First-principles data

With DFT-PBEsol, we obtain for Hf3Ge3N8 in R3 a directionally averaged hole effective mass (harmonic mean) of 1.292 m_e.